Simulation summary

| Formula | Space group | Method | Work function [eV] |
|---|---|---|---|
| tetragonal Ta-Pd-Zn compound TaPd6Zn(111) surface | No. 123 | r2SCAN meta-GGA | 4.65 |